compound; space group; system; method; remark; result
amorphous In-Ga oxide (In:Ga = 1:2); -; "Ga atom (neighbours O at 1.85, 1.89, 2.04 and 2.08 Å; H at 1.63 Å; nearest metal Ga at 3.00 Å; 1.63 Å from the defect) at an O vacancy holding one H (charge -1; as H on metal; the missing O was bonded to 2 In and 2 Ga; nearest metals Ga at 1.9 Å, Ga at 2.4 Å, In at 2.5 Å, In at 2.6 Å and In at 2.7 Å)"; HSE06 ΔSCF on r2SCAN geometries; "not checked against measurements; a learned potential made the glass; metals trap two of the electrons, and in HSE06 such forms are almost never as stable as charge +1; without the cell's charged background, about 0.2 eV higher per unit of positive charge"; Ga 2p chemical shift in binding energy, referenced to the average of all Ga sites in the defect-free film 0.01 eV
wurtzite GaN; P6_3mc; P–vacancy complex (P_N–V_N), charge +3, atom: Ga with 2 N at 1.85 Å and 1 P at 2.17 Å, 2.2 Å from the defect; HSE06 ΔSCF on r2SCAN geometries; such values missed their lab check, which had only other elements; Ga 2p XPS chemical shift relative to the defect-free host 1.85 eV
Al2O3 on InGaZnO4 (both amorphous); -; "Ga atom (bonded to 5 O at 1.87 to 2.03 Å; 5.6 Å into the amorphous InGaZnO4 from the interface) in a stack"; HSE06 ΔSCF; "atoms' shifts narrowly missed their lab check; one small model of the interface"; ΔBE(Ga 2p) vs. the amorphous InGaZnO4 interior mean -0.06 eV
amorphous phase of In-Ga-Zn-O with 1:4:1 cation stoichiometry; -; "Ga atom (with a share of the trapped electrons; neighbours O at 1.85, 1.88 and 2.08 Å; nearest metal In at 2.65 Å; 3.49 Å from the defect) at interstitial H (charge -1; as a hydroxyl; nearest metals Ga at 2.4 Å, In at 2.4 Å, Ga at 2.6 Å, Ga at 2.7 Å and Ga at 3.3 Å)"; LAK ΔSCF on r2SCAN geometries; "not checked against measurements; a learned potential made the glass; metals trap two of the electrons, and in HSE06 such forms are almost never as stable as charge +1; includes a lasting rearrangement of the glass; without the cell's charged background, about 0.2 eV higher per unit of positive charge"; Ga 2p chemical shift in binding energy, referenced to the average of all Ga sites in the defect-free film -0.75 eV
amorphous phase of In-Ga-Zn-O with 3:1:1 cation stoichiometry; -; "Ga atom (neighbours O at 1.88, 1.96, 1.96 and 2.01 Å; H at 1.66 Å; nearest metal In at 2.95 Å; 1.66 Å from the defect) at an O vacancy holding one H (charge -1; as H on metal; the missing O was bonded to 3 In and 1 Ga; nearest metals Ga at 1.4 Å, In at 2.0 Å, In at 2.5 Å, In at 3.6 Å and Ga at 3.9 Å)"; LAK ΔSCF on r2SCAN geometries; "not checked against measurements; a learned potential made the glass; metals trap two of the electrons, and in HSE06 such forms are almost never as stable as charge +1; without the cell's charged background, about 0.2 eV higher per unit of positive charge"; Ga 2p chemical shift in binding energy, referenced to the average of all Ga sites in the defect-free film -0.19 eV
amorphous phase of In-Ga-Zn-O with 1:3:6 cation stoichiometry; -; "Ga atom (with a share of the trapped electrons; neighbours O at 1.84, 1.86 and 1.89 Å; nearest metal Ga at 2.74 Å; 1.43 Å from the defect) at an O vacancy (charge 0; the missing O was bonded to 2 Ga and 2 Zn; nearest metals Ga at 1.4 Å, Ga at 1.6 Å, Zn at 2.1 Å, Zn at 2.5 Å and Zn at 3.3 Å)"; HSE06 ΔSCF on r2SCAN geometries; "not checked against measurements; a learned potential made the glass"; Ga 2p chemical shift in binding energy, referenced to the average of all Ga sites in the defect-free film -0.68 eV
InGaZnO4 (amorphous, low density, 5.53 g/cm³); -; "Ga atom (neighbours O at 1.76, 1.88, 1.88 and 1.90 Å; nearest metal Ga at 2.97 Å), melt-quench model no. 5, without defects"; LAK ΔSCF on r2SCAN geometries; "not checked against measurements; a learned potential made the glass"; Ga 2p chemical shift in binding energy, referenced to the average of all Ga sites in the defect-free film -0.18 eV
SiO2 (amorphous) on Ga2O3(-201) (β phase); -; "Ga atom (bonded to 4 O at 1.81 to 1.94 Å; 0.6 Å into the β-Ga2O3 from the interface) in a stack"; HSE06 ΔSCF; "atoms' shifts narrowly missed their lab check; one small model of the interface"; Ga 2p core-level shift relative to the mean binding energy inside the β-Ga2O3 0.21 eV
amorphous phase of In-Ga-Zn-O with 3:1:2 cation stoichiometry; -; "Ga atom (with a share of the trapped electrons; neighbours O at 1.85, 1.88 and 1.91 Å; nearest metal Zn at 2.72 Å; 1.71 Å from the defect) at an O vacancy (charge 0; the missing O was bonded to 1 In, 1 Ga and 2 Zn; nearest metals Ga at 1.7 Å, Zn at 1.8 Å, Zn at 1.9 Å, In at 2.6 Å and Ga at 3.3 Å)"; r2SCAN ΔSCF; "not checked against measurements; a learned potential made the glass"; Ga 2p chemical shift in binding energy, referenced to the average of all Ga sites in the defect-free film -0.11 eV
amorphous phase of In-Ga-Zn-O with 1:1:4 cation stoichiometry; -; "Ga atom (neighbours O at 1.83, 1.86, 1.87 and 1.88 Å; nearest metal In at 2.96 Å), melt-quench model no. 4, without defects"; LAK ΔSCF on r2SCAN geometries; "not checked against measurements; a learned potential made the glass"; Ga 2p chemical shift in binding energy, referenced to the average of all Ga sites in the defect-free film -0.25 eV
amorphous In-Ga-Zn oxide (In:Ga:Zn = 2:3:1); -; "Ga atom (neighbours O at 1.81, 1.87 and 1.87 Å; H at 1.60 Å; nearest metal Zn at 3.04 Å; 1.6 Å from the defect) at an O vacancy holding two H (charge +2; as one H on metal and a hydroxyl; the missing O was bonded to 2 In, 1 Ga and 1 Zn; nearest metals Ga at 1.8 Å, In at 2.2 Å, Zn at 2.5 Å, In at 2.5 Å and In at 3.6 Å)"; LAK ΔSCF on r2SCAN geometries; "not checked against measurements; a learned potential made the glass; without the cell's charged background, about 0.2 eV higher per unit of positive charge"; Ga 2p chemical shift in binding energy, referenced to the average of all Ga sites in the defect-free film 0.16 eV
amorphous phase of In-Ga-Zn-O with 2:2:1 cation stoichiometry; -; "Ga atom (neighbours O at 1.80, 1.90, 1.90, 1.97 and 2.00 Å; nearest metal Ga at 2.87 Å; 2.33 Å from the defect) at interstitial H (charge +1; as a hydroxyl; nearest metals Ga at 2.3 Å, Ga at 2.5 Å, Ga at 2.5 Å, In at 2.6 Å and Zn at 3.0 Å)"; HSE06 ΔSCF on r2SCAN geometries; "not checked against measurements; a learned potential made the glass; without the cell's charged background, about 0.2 eV higher per unit of positive charge"; Ga 2p chemical shift in binding energy, referenced to the average of all Ga sites in the defect-free film 0.16 eV
amorphous phase of In-Ga-Zn-O with 2:1:1 cation stoichiometry; -; "nearest metal to an H on metal at an O vacancy holding one H (charge -1; with two electrons trapped on metals)"; HSE06 ΔSCF on r2SCAN geometries; "not checked against measurements; a learned potential made the glass; without the cell's charged background, about 0.2 eV higher per unit of positive charge; most sites may ionize in a larger cell; some sites aren't minima in HSE06; some sites include a lasting rearrangement of the glass; most sites are probably less stable than at charge +1"; "Ga 2p XPS binding-energy shift from the element's average in the defect-free film (mean over 6 Ga-occupied sites) 0.03 eV; lowest Ga 2p binding energy shift among 6 Ga sites with respect to the Ga average in the defect-free film -0.51 eV; maximum ΔE_B(Ga 2p) over 6 Ga-occupied sites, referenced to the mean for Ga in the defect-free film 0.31 eV"
β-Ga2O3; -; C–C complex (C_O–C_O), charge -2, on the O site with 3 Ga at 1.84 to 1.94 Å, atom: Ga with 1 C at 1.96 Å and 5 O at 1.99 to 2.28 Å, 2.0 Å from the defect; PBEsol ΔSCF on r2SCAN geometries; such values missed their lab check, which had only other elements; "Ga 2p core-level shift relative to the same site in the perfect crystal -1.21 eV; Ga 2p core-level binding energy shift relative to the average over Ga sites in the perfect crystal -1.28 eV"
amorphous indium-gallium oxide (1:1 In:Ga); -; "Ga atom (neighbours O at 1.82, 1.89, 1.98 and 2.05 Å; H at 1.66 Å; nearest metal Ga at 2.98 Å; 1.66 Å from the defect) at an O vacancy holding one H (charge +1; as H on metal; the missing O was bonded to 3 In and 1 Ga; nearest metals Ga at 1.9 Å, In at 2.2 Å, In at 2.5 Å, In at 2.8 Å and In at 3.2 Å)"; LAK ΔSCF on r2SCAN geometries; "not checked against measurements; a learned potential made the glass; without the cell's charged background, about 0.2 eV higher per unit of positive charge"; Ga 2p chemical shift in binding energy, referenced to the average of all Ga sites in the defect-free film -0.01 eV
amorphous phase of In-Ga-Zn-O with 1:3:2 cation stoichiometry; -; "Ga atom (neighbours O at 1.80, 1.81 and 1.81 Å; H at 1.72 Å; nearest metal Zn at 2.97 Å; 1.72 Å from the defect) at an O vacancy holding one H (charge -1; as H on metal; the missing O was bonded to 2 In, 1 Ga and 1 Zn; nearest metals Ga at 1.8 Å, In at 1.9 Å, Zn at 2.6 Å, In at 3.0 Å and Ga at 3.6 Å)"; r2SCAN ΔSCF; "not checked against measurements; a learned potential made the glass; it may ionize in a larger cell; metals trap two of the electrons, and in HSE06 such forms are almost never as stable as charge +1; without the cell's charged background, about 0.2 eV higher per unit of positive charge"; Ga 2p chemical shift in binding energy, referenced to the average of all Ga sites in the defect-free film 0.11 eV
amorphous Ga-Zn oxide (Ga:Zn = 5:1); -; "Ga atom (with a share of the trapped electrons; neighbours O at 1.88, 1.91 and 2.01 Å; nearest metal Ga at 2.64 Å; 1.57 Å from the defect) at an O vacancy (charge 0; the missing O was bonded to 3 Ga; nearest metals Ga at 1.6 Å, Ga at 1.6 Å, Ga at 2.3 Å, Ga at 3.3 Å and Ga at 3.7 Å)"; LAK ΔSCF on r2SCAN geometries; "not checked against measurements; a learned potential made the glass"; Ga 2p chemical shift in binding energy, referenced to the average of all Ga sites in the defect-free film -0.43 eV
Al2O3 on In0.5Ga0.5As(110); -; "Ga atom (bonded to 3 As at 2.43 to 2.46 Å; 0.0 Å from the defect's centre; 1.3 Å into the In0.5Ga0.5As from the interface) at a Ga dangling bond (backed by three As) (charge +1; 1.3 Å into the In0.5Ga0.5As from the interface) in a stack"; PBEsol ΔSCF on HSE06 geometries; "atoms' shifts narrowly missed their lab check; one small model of the interface; the alloy is an ordered stand-in"; "Ga 2p binding energy shift with respect to the same atom without the defect 1.02 eV; initial-state component of the Ga 2p CLS vs. the same atom in the defect-free cell 1.10 eV; core-hole screening contribution to the Ga 2p shift with respect to the same atom in the absence of the defect -0.08 eV"
amorphous phase of In-Ga-Zn-O with 1:2:1 cation stoichiometry; -; "Ga atom (with a share of the trapped electrons; neighbours O at 1.83, 1.92 and 2.01 Å; nearest metal Ga at 2.55 Å; 2.94 Å from the defect) at interstitial H (charge -1; as a hydroxyl; nearest metals Ga at 2.5 Å, Ga at 2.6 Å, Ga at 2.9 Å, Ga at 3.0 Å and Zn at 3.2 Å)"; HSE06 ΔSCF on r2SCAN geometries; "not checked against measurements; a learned potential made the glass; metals trap two of the electrons, and in HSE06 such forms are almost never as stable as charge +1; without the cell's charged background, about 0.2 eV higher per unit of positive charge"; Ga 2p chemical shift in binding energy, referenced to the average of all Ga sites in the defect-free film -0.50 eV
amorphous In-Ga oxide (In:Ga = 3:1); -; "Ga atom (with a share of the trapped electrons; neighbours O at 1.88, 1.90 and 1.93 Å; nearest metal In at 2.69 Å; 1.7 Å from the defect) at an O vacancy holding one H (charge -1; as H on metal; the missing O was bonded to 1 In and 2 Ga; nearest metals Ga at 1.7 Å, Ga at 1.9 Å, In at 2.0 Å, In at 3.2 Å and Ga at 3.2 Å)"; r2SCAN ΔSCF; "not checked against measurements; a learned potential made the glass; it may ionize in a larger cell; metals trap two of the electrons, and in HSE06 such forms are almost never as stable as charge +1; without the cell's charged background, about 0.2 eV higher per unit of positive charge"; Ga 2p chemical shift in binding energy, referenced to the average of all Ga sites in the defect-free film -0.73 eV
amorphous phase of In-Ga-Zn-O with 4:1:1 cation stoichiometry; -; "Ga atom (neighbours O at 1.82, 1.82, 1.84 and 1.96 Å; nearest metal Zn at 2.95 Å; 2.44 Å from the defect) at interstitial H (charge +1; as a hydroxyl; nearest metals Ga at 2.4 Å, In at 2.7 Å, In at 2.7 Å, Ga at 2.9 Å and Ga at 3.1 Å)"; LAK ΔSCF on r2SCAN geometries; "not checked against measurements; a learned potential made the glass; without the cell's charged background, about 0.2 eV higher per unit of positive charge"; Ga 2p chemical shift in binding energy, referenced to the average of all Ga sites in the defect-free film 0.32 eV
amorphous Ga-Zn oxide (Ga:Zn = 1:1); -; "Ga atom (neighbours O at 1.83, 1.83, 1.84 and 1.87 Å; nearest metal Zn at 3.10 Å; 2.27 Å from the defect) at interstitial H (charge +1; as a hydroxyl; nearest metals Ga at 2.3 Å, Zn at 2.3 Å, Ga at 2.4 Å, Ga at 2.6 Å and Zn at 2.8 Å)"; r2SCAN ΔSCF; "not checked against measurements; a learned potential made the glass; without the cell's charged background, about 0.2 eV higher per unit of positive charge"; Ga 2p chemical shift in binding energy, referenced to the average of all Ga sites in the defect-free film 0.54 eV
amorphous phase of In-Ga-Zn-O with 1:1:2 cation stoichiometry; -; "Ga atom (with a share of the trapped electrons; neighbours O at 1.85, 1.90 and 1.93 Å; nearest metal Ga at 2.47 Å; 1.4 Å from the defect) at an O vacancy (charge 0; the missing O was bonded to 2 Ga and 1 Zn; nearest metals Ga at 1.4 Å, Ga at 1.4 Å, Zn at 2.1 Å, In at 3.1 Å and Zn at 3.2 Å)"; LAK ΔSCF on r2SCAN geometries; "not checked against measurements; a learned potential made the glass"; Ga 2p chemical shift in binding energy, referenced to the average of all Ga sites in the defect-free film -0.48 eV
amorphous indium-gallium oxide (1:5 In:Ga); -; "Ga atom (neighbours O at 1.84, 1.89, 1.96, 2.00 and 2.03 Å; nearest metal Ga at 3.07 Å; 2.43 Å from the defect) at interstitial H (charge +1; as a hydroxyl; nearest metals Ga at 2.3 Å, Ga at 2.4 Å, Ga at 2.5 Å, Ga at 2.8 Å and Ga at 3.4 Å)"; LAK ΔSCF on r2SCAN geometries; "not checked against measurements; a learned potential made the glass; includes a lasting rearrangement of the glass; without the cell's charged background, about 0.2 eV higher per unit of positive charge"; Ga 2p chemical shift in binding energy, referenced to the average of all Ga sites in the defect-free film 0.19 eV
HfO2 on InGaZnO4 (both amorphous); -; "Ga atom (bonded to 3 O at 1.87 to 1.94 Å and 1 In at 2.70 Å; 1.7 Å from the defect's centre; 6.8 Å into the amorphous InGaZnO4 from the interface) at an O vacancy (charge 0; 5.2 Å into the amorphous InGaZnO4 from the interface) in a stack"; HSE06 ΔSCF; "atoms' shifts narrowly missed their lab check; one small model of the interface"; Ga 2p core-electron binding energy shift (ΔCEBE), zeroed at the interior average of the amorphous InGaZnO4 film without the defect -0.38 eV
GaN with SiO2 films on its polar faces; -; "Ga atom (bonded to 4 N at 1.94 to 1.97 Å; 3.0 Å from the defect's centre; 5.9 Å into the GaN from the interface at the Ga face (0001) of GaN) at interstitial H (charge +1; 4.7 Å into the GaN from the interface at the Ga face (0001) of GaN) in a stack"; r2SCAN ΔSCF on HSE06 geometries; "atoms' shifts narrowly missed their lab check; one small model of the interface"; Ga 2p core-level shift relative to the mean binding energy inside defect-free GaN 0.38 eV
3C-GaP; -; H at an interstitial site (H_i), charge -1, atom: Ga with 1 H at 1.73 Å and 4 P at 2.35 to 2.68 Å, 1.7 Å from the defect; r2SCAN ΔSCF; such values missed their lab check, which had only other elements; "Ga 2p XPS chemical shift relative to the defect-free host -0.80 eV; initial-state component of the gallium 2p XPS chemical shift, referenced to the defect-free host -0.79 eV; final-state relaxation contribution to the Ga 2p BE shift from the perfect-lattice value -0.01 eV"